Relaxed structures from a DFT study of interstitial Cl near the interface of amorphous SiO2 on amorphous InGaZnO4

They can include metastable forms and reference structures, such as a clean host or a free molecule. Learned potentials proposed many of the starting structures, and made any amorphous part.

A periodic cell (ClGa20In20O150Si35Zn20, charge +1), relaxed in r2SCAN:
246
Lattice="11 0 0 0 11 0 0 0 26.3236" pbc="T T T"
O 6.655 4.763 0.137
Cl 10.768 0.626 0.291
O 1.546 7.549 0.441
Zn 8.515 2.118 0.526
O 6.386 2.153 0.543
O 4.364 3.919 0.456
O 7.864 8.788 0.559
Ga 6.185 0.348 0.652
O 2.19 2.479 0.791
In 4.92 5.887 0.894
Zn 0.216 6.001 0.854
O 2.341 10.349 0.876
O 10.09 10.242 1.042
O 9.275 6.185 1.154
O 5.863 7.632 1.488
Ga 1.443 8.672 1.984
O 9.083 3.08 2.101
Zn 2.901 3.878 2.082
In 7.836 7.229 2.138
O 1.012 4.718 2.187
In 2.093 0.956 2.267
O 6.208 10.758 2.373
Zn 4.943 9.188 2.661
Ga 10.711 3.502 2.831
O 4.239 5.337 2.783
O 3.058 8.386 2.877
O 0.282 7.463 2.95
O 0.997 10.163 3.146
O 6.072 2.85 3.188
O 0.52 1.932 3.289
O 3.741 10.867 3.32
O 3.196 2.493 3.476
Zn 7.929 2.475 3.505
O 8.261 8.561 3.648
Ga 5.635 4.529 3.753
O 7.117 5.696 3.76
Zn 7.554 10.322 3.799
In 5.171 1.182 4.032
Zn 0.903 5.831 3.95
Zn 3.863 6.961 3.957
O 8.684 0.837 4.234
Ga 2.498 9.854 4.221
O 5.325 8.185 4.407
O 10.421 4.45 4.458
In 10.123 8.132 4.584
In 10.771 0.581 4.682
O 2.518 6.078 4.979
Zn 6.976 7.451 5.107
Ga 2.683 2.183 5.235
In 8.505 4.92 5.341
O 6.327 10.879 5.26
O 1.901 0.505 5.403
O 7.408 3.154 5.543
O 4.92 4.622 5.458
O 8.745 6.927 5.748
O 2.808 8.953 5.739
O 10.606 9.778 5.667
O 4.395 1.892 5.928
O 0.294 6.981 6.01
Zn 5.188 9.342 6.04
O 10.229 1.821 6.326
O 1.966 3.543 6.292
Ga 3.292 4.954 6.337
In 8.045 1.219 6.368
Zn 10.964 3.623 6.372
Ga 1.988 7.483 6.519
Ga 5.758 3.508 6.739
O 6.365 7.949 7.043
O 9.55 4.768 7.251
In 2.152 10.448 7.298
Ga 10.121 6.609 7.442
O 3.142 6.385 7.466
O 8.3 10.518 7.533
O 6.263 1.829 7.607
O 6.707 4.915 7.646
Zn 10.171 9.772 7.561
O 4.369 10.162 7.6
Ga 4.62 0.988 7.724
O 4.107 3.884 7.898
Ga 7.652 8.858 7.99
O 1.63 8.582 8.14
O 2.837 1.273 8.186
O 9.34 8.09 8.237
Zn 10.456 1.616 8.375
Zn 5.763 6.614 8.432
O 0.421 10.953 8.428
O 8.602 2.233 8.46
Ga 2.473 3.037 8.461
Ga 8.057 4.035 8.609
O 0.63 3.238 8.747
O 0.478 6.122 8.709
Ga 6.945 1.474 9.416
In 2.362 6.971 9.408
O 4.421 7.66 9.518
Ga 10.853 4.685 9.647
O 5.132 0.734 9.691
O 6.949 9.092 9.679
In 4.864 9.628 9.821
O 6.715 3.305 9.923
Zn 4.926 4.106 9.873
O 9.02 4.959 9.904
Zn 0.978 9.669 9.991
O 3.203 3.05 10.248
O 6.319 6.094 10.428
O 3.544 5.565 10.582
O 2.906 10.146 10.738
O 10.377 10.392 10.831
O 7.742 0.712 10.888
In 3.189 1.15 11.001
In 8.448 9.657 10.996
O 1.431 8.028 11.07
Ga 7.981 5.862 11.214
O 0.596 5.005 11.311
Ga 4.822 6.746 11.339
O 9.807 2.569 11.405
Zn 2.42 4.282 11.537
O 8.994 7.332 11.666
Ga 10.617 0.952 11.821
In 7.774 2.673 11.843
O 1.316 1.657 11.963
O 4.811 8.528 12.049
O 5.729 2.53 12.347
In 0.18 6.934 12.339
Zn 10.623 3.87 12.604
O 7.637 4.67 12.582
In 2.729 8.961 12.737
O 7.621 9.486 12.897
O 3.626 1.131 13.077
O 4.598 5.749 13.09
O 9.947 0.088 13.377
O 2.217 6.892 13.38
Si 5.135 1.56 13.543
O 2.484 4.193 13.468
O 10.247 5.529 13.619
Zn 8.543 7.886 13.584
Ga 5.782 9.216 13.56
O 5.951 0.153 13.652
O 10.442 8.422 13.665
O 1.392 10.205 13.743
Zn 7.929 0.22 13.778
In 5.988 4.246 13.904
Si 3.14 5.651 13.905
In 1.924 2.055 14.01
O 8.235 2.118 14.002
O 10.876 2.713 14.136
Si 10.854 9.921 14.117
O 6.636 7.759 14.421
O 4.082 9.234 14.513
O 5.128 2.558 14.787
Si 9.483 2.571 14.966
Si 9.768 5.468 15.163
O 8.667 6.67 15.393
O 9.085 4.049 15.509
O 3.424 5.68 15.497
O 6.377 5.303 15.559
Si 7.01 6.741 15.641
O 10.352 10.049 15.67
O 2.065 2.009 15.996
O 0.054 5.672 16.099
Si 4.047 9.704 16.086
O 9.728 1.567 16.204
O 5.365 10.621 16.268
O 7.88 10.8 16.434
O 2.728 10.514 16.524
Si 9.492 0.023 16.626
Si 3.581 5.142 17.025
O 4.365 3.752 17.063
O 6.673 7.408 17.072
O 4.24 8.467 17.093
Si 6.5 0.21 17.232
Si 2.444 0.997 17.165
O 6.298 1.806 17.388
O 2.08 4.984 17.644
Si 0.549 5.506 17.616
Si 4.943 2.54 17.931
Si 5.271 7.51 17.887
O 3.771 1.426 18.014
O 4.457 6.124 17.98
O 9.902 10.746 18.152
O 1.25 0.915 18.261
O 0.475 6.997 18.254
O 10.553 4.531 18.456
O 6.459 10.55 18.716
Si 10.867 0.701 19.043
O 10.002 2.057 19.252
O 5.725 8.101 19.34
O 5.346 3.104 19.406
O 2.52 8.12 19.54
Si 10.293 3.562 19.726
Si 1.089 7.373 19.683
Si 5.81 9.645 19.881
O 4.259 9.989 20.227
O 3.098 3.974 20.429
O 0.149 0.02 20.477
O 1.316 6.002 20.502
O 0.108 8.371 20.494
O 0.624 3.464 20.625
Si 4.684 3.854 20.653
O 9.113 4.116 20.717
O 5.207 5.381 20.847
Si 3.258 8.856 20.784
Si 1.726 4.541 21.027
Si 0.544 9.708 21.313
O 6.58 9.859 21.282
O 2.126 9.62 21.649
O 3.96 7.695 21.692
O 4.973 3.024 22.013
Si 4.905 6.431 22.035
Si 8.799 4.003 22.299
O 6.342 7.006 22.449
O 7.556 3.012 22.557
O 1.793 4.674 22.629
O 10.809 9.729 22.739
O 8.78 8.031 22.837
Si 6.745 10.436 22.799
O 8.357 10.663 22.946
O 6.05 0.885 23.034
Si 6.099 2.494 23.031
O 8.419 5.436 23.001
O 10.132 3.541 23.108
Si 7.72 6.89 23.233
O 4.223 5.585 23.275
Si 9.356 9.466 23.334
Si 2.763 5.104 23.817
O 6.257 9.404 23.922
O 5.749 3.087 24.515
O 2.133 6.437 24.532
Si 10.436 3.564 24.7
O 2.795 3.769 24.767
O 7.41 6.893 24.844
O 2.736 9.188 24.947
O 9.533 9.436 24.946
O 0.59 2.459 25.045
O 2.871 0.979 25.125
O 8.973 3.227 25.377
O 10.707 5.039 25.365
Si 2.177 2.443 25.492
Si 2.608 7.646 25.492
In 6.044 8.416 25.671
In 8.546 5.338 25.756
Si 3.173 10.514 25.818
O 4.171 7.282 25.859
Si 5.753 3.428 26.095
O 7.921 0.258 26.239
O 4.811 10.372 26.174
Si 8.831 9.902 26.298

A periodic cell (ClGa20In20O150Si35Zn20, net moment 1 μB), relaxed in r2SCAN:
246
Lattice="11 0 0 0 11 0 0 0 26.3236" pbc="T T T"
Si 9.726 10.071 0.094
O 8.641 0.224 0.478
O 6.747 1.892 0.457
O 1.542 7.61 0.506
O 7.465 9.28 0.5
Zn 8.773 2.172 0.614
O 4.674 3.671 0.566
Zn 0.39 5.901 0.621
Ga 6.627 0.043 0.728
O 2.169 2.682 0.79
In 5.268 5.697 0.809
O 9.481 6.171 0.931
O 3.179 10.736 1.115
O 6.498 7.307 1.158
O 10.134 9.041 1.258
In 8.467 7.701 1.786
Zn 2.871 4.005 2.129
Ga 0.91 8.62 2.072
O 9.066 3.207 2.183
O 0.987 4.827 2.23
In 2.072 1.087 2.252
O 6.019 10.815 2.45
Zn 4.444 9.572 2.604
O 4.251 5.429 2.658
Ga 10.688 3.625 2.887
O 2.685 8.499 2.89
O 0.827 10.323 3.055
O 6.003 2.892 3.166
O 10.975 7.444 3.185
O 0.478 2.027 3.291
Zn 7.854 2.522 3.494
O 3.145 2.603 3.51
O 8.13 8.559 3.64
O 3.541 10.985 3.674
Ga 5.516 4.55 3.776
Zn 3.69 7.056 3.783
Zn 7.366 10.299 3.827
O 6.981 5.642 3.942
In 5.11 1.26 4.059
Zn 0.757 5.889 4.052
O 8.554 0.834 4.181
O 5.122 8.308 4.249
Ga 2.197 9.889 4.251
O 10.32 4.499 4.539
In 10.627 0.645 4.632
Zn 6.782 7.427 4.847
In 9.878 8.157 4.801
O 2.439 6.147 4.948
Ga 2.57 2.195 5.231
O 6.229 10.932 5.314
In 8.342 4.946 5.424
O 1.676 0.594 5.476
O 4.755 4.59 5.457
O 7.27 3.131 5.582
O 10.551 9.84 5.696
O 2.593 9.004 5.764
O 8.53 6.968 5.866
O 4.274 1.915 5.967
Zn 5.038 9.353 5.96
O 0.16 6.973 6.107
O 10.069 1.852 6.31
O 1.857 3.565 6.307
Ga 3.155 4.99 6.303
In 7.905 1.212 6.352
Zn 10.845 3.638 6.366
Ga 1.854 7.518 6.549
Ga 5.617 3.497 6.741
O 6.193 7.96 6.963
O 9.428 4.773 7.304
In 2.007 10.484 7.308
O 2.983 6.384 7.471
Ga 9.995 6.609 7.537
O 8.181 10.498 7.493
O 6.141 1.828 7.64
O 6.591 4.909 7.648
Zn 10.047 9.818 7.591
O 4.244 10.155 7.574
Ga 4.51 0.973 7.713
O 4 3.915 7.919
Ga 7.514 8.827 7.9
O 2.741 1.272 8.24
O 1.529 8.608 8.206
Zn 10.338 1.643 8.349
O 9.22 8.122 8.279
Zn 5.654 6.61 8.362
O 8.487 2.226 8.479
Ga 2.378 3.05 8.452
O 0.298 10.985 8.464
Ga 7.946 4.027 8.616
O 0.535 3.241 8.754
O 0.35 6.138 8.797
Ga 6.829 1.471 9.422
In 2.266 6.959 9.425
O 4.337 7.626 9.491
O 6.842 9.084 9.616
O 5.03 0.707 9.707
Ga 10.756 4.658 9.682
In 4.759 9.603 9.759
O 6.612 3.304 9.939
Zn 4.826 4.107 9.852
O 8.925 4.914 9.935
Zn 0.887 9.641 9.987
O 3.111 3.047 10.253
O 6.259 6.095 10.427
O 3.457 5.563 10.598
O 2.82 10.119 10.728
O 7.661 0.704 10.875
In 8.348 9.643 10.919
O 10.296 10.343 10.868
In 3.108 1.128 10.959
O 1.358 8.01 11.099
Ga 7.905 5.849 11.226
O 0.516 4.978 11.339
Ga 4.76 6.733 11.318
O 9.748 2.539 11.428
Zn 2.343 4.266 11.544
O 8.945 7.301 11.675
Ga 10.551 0.915 11.831
In 7.718 2.668 11.828
O 1.248 1.617 11.967
O 4.749 8.511 12.019
O 5.683 2.529 12.354
In 0.115 6.917 12.36
Zn 10.553 3.85 12.629
O 7.593 4.654 12.599
In 2.671 8.945 12.709
O 7.566 9.484 12.847
O 3.573 1.113 13.044
O 4.546 5.731 13.082
O 9.9 0.076 13.416
O 2.165 6.877 13.39
Si 5.075 1.542 13.525
O 2.433 4.173 13.473
Ga 5.738 9.206 13.506
O 5.907 0.144 13.628
Zn 8.492 7.899 13.559
O 10.233 5.513 13.668
O 10.387 8.41 13.704
O 1.35 10.186 13.743
Zn 7.886 0.214 13.758
In 5.924 4.221 13.893
Si 3.091 5.634 13.896
In 1.878 2.029 13.999
O 8.19 2.118 14.024
Si 10.818 9.909 14.14
O 10.835 2.701 14.153
O 6.596 7.747 14.383
O 4.047 9.224 14.47
O 5.05 2.53 14.779
Si 9.441 2.571 14.983
Si 9.733 5.475 15.204
O 8.618 6.666 15.395
O 9.064 4.048 15.546
O 6.331 5.291 15.536
O 3.386 5.659 15.487
Si 6.963 6.73 15.606
O 10.376 10.061 15.711
O 2.024 2.005 15.992
Si 4.024 9.697 16.036
O 9.704 1.583 16.233
O 10.987 5.723 16.176
O 5.353 10.6 16.216
O 7.881 10.795 16.38
O 2.715 10.517 16.475
Si 9.485 0.036 16.637
Si 3.553 5.119 17.008
O 6.619 7.404 17.03
O 4.192 8.46 17.047
Si 2.43 0.985 17.142
O 4.361 3.746 17.058
Si 6.492 0.202 17.164
O 6.285 1.796 17.34
O 2.057 4.93 17.628
Si 0.553 5.521 17.662
Si 5.219 7.507 17.844
Si 4.936 2.523 17.91
O 3.764 1.409 17.983
O 4.404 6.125 17.959
O 9.859 10.786 18.181
O 1.259 0.854 18.258
O 0.581 7.006 18.321
O 10.562 4.569 18.532
O 6.474 10.532 18.633
Si 10.89 0.676 19.071
O 10.116 2.073 19.33
O 5.688 8.101 19.285
O 5.348 3.073 19.389
O 2.616 8.227 19.565
Si 1.24 7.386 19.731
Si 10.328 3.592 19.799
Si 5.885 9.631 19.825
O 4.388 10.054 20.309
O 3.091 3.772 20.512
O 1.598 6.021 20.504
O 0.179 10.953 20.484
O 0.232 8.309 20.601
Si 4.69 3.796 20.66
O 9.079 4.08 20.739
O 0.612 3.604 20.76
O 5.075 5.368 20.792
Si 3.36 8.927 20.832
Si 1.832 4.558 21.121
O 6.82 9.788 21.122
Si 0.615 9.688 21.378
O 4.096 7.757 21.693
O 2.208 9.663 21.702
O 5.094 3.025 22.016
Si 5.01 6.456 21.981
O 6.55 6.86 22.206
Si 8.85 3.913 22.333
O 7.644 2.895 22.628
O 1.98 4.791 22.712
Si 6.794 10.296 22.675
O 6.088 0.748 22.826
O 8.921 7.945 22.838
O 10.861 9.733 22.797
Si 6.165 2.345 23.003
O 10.217 3.458 23.054
O 8.507 5.338 23.089
O 8.366 10.538 23.057
Si 7.811 6.829 23.177
O 4.409 5.729 23.328
Si 9.425 9.381 23.409
O 6.159 9.175 23.614
Si 2.933 5.31 23.897
O 5.783 2.777 24.517
Si 10.703 3.546 24.601
O 2.322 6.681 24.556
O 0.993 2.599 24.746
O 7.444 6.869 24.763
O 3.05 4.065 24.944
O 9.557 9.289 25.023
O 3.214 1.194 25.2
O 10.909 5.073 25.164
O 2.921 9.356 25.222
O 9.346 3.145 25.433
Si 2.433 2.634 25.508
In 6.058 8.386 25.489
In 8.691 5.276 25.606
Si 2.724 7.788 25.686
O 5.22 10.45 25.906
Si 3.594 10.733 25.885
Si 5.975 3.141 26.083
O 4.247 7.323 26.139
Cl 0.4 0.247 26.176
O 6.883 4.508 26.238

A periodic cell (ClGa20In20O150Si35Zn20, charge +1), relaxed in HSE06:
246
Lattice="11 0 0 0 11 0 0 0 26.3236" pbc="T T T"
O 9.511 0.464 0.028
Cl 0.214 0.152 0.27
O 6.692 1.966 0.4
O 4.625 3.802 0.533
O 1.506 7.576 0.521
Zn 8.722 2.261 0.557
Ga 6.167 0.234 0.663
O 2.233 2.567 0.75
Zn 0.3 5.875 0.703
In 5.263 5.848 0.84
O 2.263 10.615 0.793
O 9.378 6.076 1.033
O 6.405 7.572 1.097
O 9.359 9.115 1.256
Zn 2.994 3.937 2.033
In 8.306 7.498 1.966
Ga 1.24 8.559 2.126
O 9.123 3.098 2.2
O 1.036 4.738 2.204
In 2.085 1.075 2.282
O 6.161 10.746 2.41
O 4.37 5.396 2.683
Zn 4.819 9.324 2.795
Ga 10.746 3.546 2.889
O 2.96 8.431 2.871
O 0.117 7.427 3.101
O 0.928 10.164 3.114
O 6.065 2.818 3.176
O 0.504 1.94 3.317
O 3.66 10.933 3.347
Zn 7.923 2.454 3.542
O 3.179 2.562 3.486
Ga 5.635 4.499 3.778
O 8.166 8.475 3.774
Zn 7.516 10.275 3.846
O 7.102 5.61 3.931
Zn 3.804 6.95 3.863
Zn 0.843 5.829 4.027
In 5.152 1.196 4.063
Ga 2.396 9.902 4.227
O 8.65 0.792 4.263
O 5.252 8.174 4.355
O 10.409 4.442 4.523
In 10.726 0.58 4.689
In 10.027 8.123 4.749
O 2.512 6.079 4.957
Zn 6.92 7.353 5.029
Ga 2.656 2.194 5.235
O 6.25 10.851 5.254
O 1.854 0.524 5.396
In 8.472 4.888 5.413
O 4.849 4.547 5.452
O 7.378 3.1 5.569
O 2.749 8.978 5.726
O 10.655 9.783 5.7
O 4.354 1.868 5.93
O 8.72 6.888 5.869
Zn 5.15 9.303 6.038
O 0.284 6.959 6.062
O 10.197 1.802 6.341
O 1.941 3.542 6.295
Ga 3.251 4.954 6.329
In 8.024 1.216 6.401
Zn 10.941 3.601 6.407
Ga 1.971 7.501 6.53
Ga 5.711 3.482 6.752
O 6.333 7.922 7.013
O 9.524 4.733 7.3
In 2.098 10.447 7.294
O 8.279 10.464 7.446
O 3.099 6.375 7.462
Ga 10.083 6.59 7.477
O 6.211 1.804 7.621
O 6.676 4.877 7.646
Zn 10.145 9.768 7.589
O 4.321 10.138 7.603
Ga 4.575 0.957 7.717
O 4.067 3.871 7.909
Ga 7.624 8.828 7.96
O 2.797 1.262 8.152
O 1.625 8.582 8.152
O 9.313 8.087 8.267
Zn 10.422 1.608 8.397
Zn 5.745 6.606 8.425
O 8.551 2.201 8.467
Ga 2.444 3.014 8.468
O 0.394 10.943 8.458
Ga 8.022 4.005 8.622
O 0.445 6.119 8.743
O 0.605 3.232 8.752
Ga 6.863 1.477 9.433
In 2.333 6.966 9.408
O 4.39 7.648 9.518
O 6.916 9.127 9.64
O 5.071 0.714 9.696
Ga 10.824 4.674 9.656
In 4.816 9.614 9.797
O 6.673 3.3 9.931
Zn 4.874 4.075 9.867
O 8.991 4.915 9.92
Zn 0.944 9.66 10.024
O 3.155 3.013 10.257
O 6.315 6.116 10.423
O 3.527 5.552 10.569
O 2.884 10.136 10.761
O 7.692 0.72 10.876
O 10.329 10.387 10.857
In 3.162 1.13 11.042
In 8.391 9.691 10.976
O 1.404 8.004 11.079
Ga 7.963 5.843 11.214
O 0.561 4.987 11.321
Ga 4.806 6.734 11.325
O 9.785 2.53 11.438
Zn 2.39 4.284 11.526
O 8.985 7.295 11.678
Ga 10.6 0.924 11.874
In 7.76 2.653 11.85
O 1.299 1.616 12.005
O 4.783 8.505 12.048
O 5.724 2.521 12.347
In 0.147 6.924 12.348
Zn 10.586 3.861 12.616
O 7.615 4.646 12.572
In 2.71 8.926 12.739
O 7.596 9.487 12.872
O 3.618 1.159 13.098
O 4.584 5.729 13.076
O 9.936 0.057 13.421
O 2.207 6.873 13.37
Si 5.136 1.562 13.546
O 2.477 4.184 13.457
Ga 5.765 9.211 13.539
O 5.94 0.15 13.644
O 10.247 5.518 13.645
Zn 8.518 7.886 13.566
O 10.415 8.396 13.693
Zn 7.916 0.201 13.829
O 1.373 10.142 13.75
In 5.981 4.247 13.896
Si 3.131 5.639 13.893
In 1.92 2.087 14.022
O 8.24 2.109 14.011
O 10.87 2.708 14.145
Si 10.843 9.886 14.148
O 6.634 7.773 14.422
O 4.074 9.239 14.494
O 5.153 2.563 14.782
Si 9.481 2.567 14.974
Si 9.758 5.47 15.184
O 8.648 6.659 15.394
O 9.094 4.043 15.528
O 6.36 5.314 15.535
O 3.408 5.664 15.482
Si 6.999 6.744 15.633
O 10.352 10.033 15.704
O 2.061 2.001 15.996
O 0.023 5.713 16.135
Si 4.042 9.711 16.061
O 9.734 1.563 16.208
O 5.355 10.634 16.239
O 7.875 10.821 16.408
O 2.727 10.514 16.51
Si 9.487 0.027 16.634
Si 3.564 5.139 17.01
O 4.346 3.751 17.064
O 6.66 7.4 17.064
O 4.237 8.472 17.059
Si 6.486 0.221 17.203
Si 2.436 0.989 17.158
O 6.279 1.811 17.389
O 2.066 4.987 17.629
Si 0.548 5.537 17.636
Si 4.922 2.539 17.93
Si 5.253 7.512 17.86
O 3.758 1.421 18.008
O 4.433 6.134 17.951
O 1.243 0.889 18.249
O 9.869 10.779 18.17
O 0.514 7.02 18.289
O 10.553 4.572 18.483
O 6.445 10.538 18.666
Si 10.869 0.71 19.047
O 10.052 2.089 19.27
O 5.691 8.106 19.31
O 5.31 3.102 19.406
O 2.536 8.205 19.56
Si 10.284 3.601 19.743
Si 1.137 7.404 19.71
Si 5.83 9.64 19.847
O 4.312 10.023 20.292
O 0.153 0.02 20.473
O 3.044 3.875 20.479
O 1.429 6.04 20.515
O 0.139 8.368 20.54
O 0.57 3.566 20.702
Si 4.637 3.837 20.654
O 9.051 4.122 20.687
O 5.078 5.389 20.808
Si 3.274 8.911 20.82
Si 1.737 4.573 21.082
O 6.71 9.842 21.177
Si 0.544 9.726 21.335
O 3.971 7.732 21.698
O 2.127 9.662 21.682
O 4.994 3.052 22.016
Si 4.901 6.455 22
Si 8.785 3.967 22.272
O 6.399 6.938 22.303
O 7.571 2.956 22.545
O 1.851 4.754 22.68
O 8.821 7.967 22.719
O 10.756 9.774 22.735
Si 6.668 10.351 22.723
O 6.033 0.83 22.885
Si 6.108 2.426 22.983
O 10.143 3.525 23.024
O 8.407 5.38 23.036
Si 7.735 6.867 23.147
O 8.242 10.514 23.131
O 4.28 5.673 23.306
Si 9.344 9.368 23.349
O 5.904 9.312 23.663
Si 2.829 5.189 23.865
O 5.77 2.916 24.499
Si 10.534 3.591 24.592
O 2.213 6.5 24.623
O 2.925 3.88 24.832
O 7.439 6.977 24.754
O 0.721 2.55 24.886
O 2.933 1.073 25.025
O 2.718 9.213 25.033
O 9.542 9.171 24.95
O 10.793 5.093 25.197
O 9.114 3.264 25.34
Si 2.245 2.523 25.45
In 5.975 8.492 25.493
In 8.632 5.391 25.585
Si 2.635 7.688 25.631
Si 3.151 10.624 25.761
Si 5.929 3.284 26.056
O 4.181 7.332 26.074
O 7.347 10.094 26.125
O 4.723 10.421 26.185
O 6.835 4.632 26.292
Si 8.954 9.88 26.265

A periodic cell (ClGa20In20O150Si35Zn20, charge +1), relaxed in HSE06:
246
Lattice="11 0 0 0 11 0 0 0 26.3236" pbc="T T T"
O 6.922 4.549 0.026
O 6.616 1.977 0.416
O 4.605 3.901 0.485
O 1.565 7.511 0.533
Zn 0.36 5.858 0.639
Ga 6.22 0.204 0.66
O 2.264 2.512 0.749
Zn 8.44 2.827 0.791
O 2.148 10.431 0.843
In 5.376 5.86 0.909
O 9.44 6.11 0.925
Cl 10.211 1.016 1.063
O 6.574 7.548 1.056
O 9.656 9.155 1.136
In 8.508 7.602 1.893
Zn 2.986 3.935 2.018
Ga 1.24 8.708 2.001
In 2.001 1.033 2.238
O 1.042 4.766 2.2
O 6.162 10.767 2.42
O 8.972 3.478 2.457
O 4.379 5.415 2.696
Zn 4.777 9.383 2.79
O 2.918 8.482 2.882
Ga 10.722 3.659 2.956
O 0.114 7.529 3.049
O 0.881 10.235 3.149
O 0.319 1.942 3.164
O 6.025 2.845 3.205
O 3.623 10.972 3.335
O 3.059 2.572 3.475
Zn 7.879 2.508 3.685
O 8.214 8.537 3.697
Ga 5.621 4.53 3.819
Zn 3.794 6.993 3.835
Zn 7.496 10.307 3.866
O 7.078 5.636 3.977
Zn 0.877 5.946 3.966
In 5.125 1.202 4.058
Ga 2.368 9.922 4.219
O 8.62 0.832 4.312
O 5.249 8.212 4.325
O 10.491 4.546 4.595
In 10.711 0.64 4.703
In 10.054 8.194 4.734
O 2.514 6.141 4.96
Zn 6.93 7.405 4.971
Ga 2.655 2.233 5.249
O 6.215 10.861 5.256
O 1.819 0.583 5.393
In 8.503 4.954 5.4
O 4.826 4.567 5.478
O 7.384 3.167 5.617
O 2.737 9.036 5.737
O 10.63 9.849 5.727
O 8.722 6.967 5.837
O 4.347 1.888 5.925
Zn 5.129 9.319 6.034
O 0.283 7.042 6.076
O 10.199 1.879 6.344
O 1.952 3.582 6.319
Ga 3.234 5.002 6.33
In 8.032 1.272 6.443
Zn 10.956 3.677 6.454
Ga 1.97 7.555 6.546
Ga 5.704 3.533 6.785
O 6.32 7.95 6.998
O 9.506 4.806 7.313
In 2.074 10.497 7.292
O 3.084 6.413 7.471
Ga 10.079 6.655 7.478
O 8.25 10.512 7.477
O 6.201 1.841 7.628
Zn 10.118 9.822 7.612
O 4.309 10.163 7.606
Ga 4.571 0.98 7.709
O 6.659 4.922 7.684
O 4.07 3.909 7.931
Ga 7.601 8.86 7.948
O 2.795 1.297 8.148
O 1.631 8.632 8.177
O 9.294 8.134 8.275
Zn 10.425 1.661 8.408
Zn 5.742 6.637 8.428
O 8.55 2.241 8.472
Ga 2.449 3.05 8.472
O 0.381 10.992 8.466
Ga 8.012 4.043 8.636
O 0.605 3.287 8.742
O 0.432 6.172 8.752
Ga 6.85 1.494 9.442
In 2.331 6.992 9.42
O 4.39 7.659 9.521
O 6.896 9.129 9.637
O 5.063 0.732 9.694
Ga 10.816 4.721 9.657
In 4.801 9.631 9.781
O 6.67 3.314 9.944
Zn 4.874 4.103 9.877
O 8.987 4.928 9.942
Zn 0.946 9.67 10.021
O 3.151 3.028 10.264
O 6.306 6.119 10.445
O 3.513 5.571 10.579
O 2.881 10.146 10.755
O 7.69 0.722 10.868
O 10.322 10.376 10.854
In 3.16 1.14 11.036
In 8.381 9.684 10.965
O 1.403 8.014 11.097
Ga 7.952 5.847 11.236
O 0.555 4.997 11.325
Ga 4.798 6.742 11.336
O 9.78 2.524 11.439
Zn 2.383 4.295 11.53
O 8.98 7.297 11.687
Ga 10.592 0.916 11.868
In 7.757 2.653 11.855
O 1.29 1.611 11.997
O 4.771 8.504 12.058
O 5.721 2.509 12.35
In 0.144 6.922 12.359
Zn 10.584 3.854 12.614
O 7.607 4.641 12.586
In 2.704 8.923 12.742
O 7.585 9.482 12.863
O 3.611 1.151 13.093
O 4.573 5.721 13.084
O 9.93 0.049 13.418
O 2.197 6.865 13.382
Si 5.128 1.551 13.547
O 2.464 4.176 13.46
Ga 5.758 9.201 13.544
O 10.235 5.509 13.646
Zn 8.516 7.89 13.571
O 5.928 0.138 13.653
O 10.412 8.391 13.7
O 1.37 10.143 13.748
Zn 7.907 0.191 13.814
In 5.969 4.238 13.9
Si 3.121 5.629 13.899
In 1.909 2.074 14.014
O 8.23 2.093 14.007
O 10.859 2.698 14.147
Si 10.841 9.883 14.146
O 6.642 7.77 14.43
O 4.067 9.214 14.5
O 5.141 2.553 14.783
Si 9.468 2.552 14.973
Si 9.748 5.449 15.184
O 8.649 6.646 15.409
O 9.072 4.026 15.523
O 6.352 5.309 15.536
O 3.402 5.643 15.487
Si 7 6.734 15.638
O 10.354 10.026 15.703
O 2.054 1.976 15.986
O 0.022 5.661 16.132
Si 4.033 9.681 16.067
O 9.714 1.548 16.209
O 5.349 10.599 16.244
O 7.869 10.786 16.41
O 2.715 10.484 16.506
Si 9.478 0.008 16.632
Si 3.564 5.108 17.01
Si 2.428 0.962 17.146
O 4.355 3.725 17.059
O 6.653 7.386 17.07
O 4.225 8.445 17.069
Si 6.482 0.185 17.204
O 6.279 1.777 17.379
O 2.067 4.934 17.627
Si 0.551 5.489 17.631
Si 4.92 2.502 17.916
Si 5.244 7.484 17.864
O 3.754 1.388 17.991
O 4.428 6.104 17.953
O 1.237 0.87 18.238
O 9.863 10.752 18.166
O 0.53 6.978 18.268
O 10.555 4.535 18.493
O 6.435 10.509 18.67
Si 10.867 0.679 19.039
O 10.045 2.053 19.27
O 5.686 8.073 19.317
O 5.301 3.048 19.399
O 2.554 8.148 19.557
Si 10.278 3.562 19.749
Si 1.151 7.354 19.692
Si 5.822 9.609 19.851
O 4.305 9.979 20.303
O 3.013 3.789 20.469
O 1.431 5.986 20.494
O 0.147 8.325 20.505
O 0.164 10.982 20.457
Si 4.606 3.769 20.641
O 0.545 3.526 20.729
O 9.046 4.073 20.699
O 5.021 5.327 20.785
Si 3.276 8.857 20.825
Si 1.729 4.524 21.081
O 6.696 9.823 21.183
Si 0.551 9.679 21.306
O 3.954 7.674 21.716
O 2.126 9.612 21.675
O 4.966 2.982 22.003
Si 4.873 6.382 21.989
O 6.382 6.856 22.245
Si 8.786 3.901 22.281
O 7.54 2.928 22.534
O 8.779 7.915 22.594
O 1.852 4.731 22.674
O 10.749 9.708 22.695
Si 6.675 10.324 22.73
O 6.034 0.796 22.933
Si 6.086 2.395 22.982
O 8.433 5.337 23.028
O 10.107 3.409 23.066
Si 7.718 6.815 23.08
O 8.257 10.474 23.104
O 4.292 5.58 23.3
Si 9.327 9.288 23.262
O 5.941 9.273 23.683
Si 2.851 5.072 23.872
O 5.749 2.932 24.484
Si 10.508 3.477 24.637
O 2.289 6.356 24.709
O 7.423 6.931 24.685
O 2.916 3.708 24.762
O 9.499 8.988 24.848
O 0.677 2.416 24.944
O 2.891 0.931 25.099
O 2.772 9.104 25.053
O 10.826 4.994 25.174
O 9.077 3.234 25.394
Si 2.22 2.398 25.451
In 8.67 5.419 25.49
In 6.037 8.48 25.518
Si 2.709 7.588 25.665
O 9.834 0.328 25.925
Si 3.111 10.494 25.862
Si 5.885 3.295 26.038
O 4.263 7.29 26.12
Si 9.111 9.847 26.143
O 7.478 10.075 26.192
O 4.722 10.354 26.274
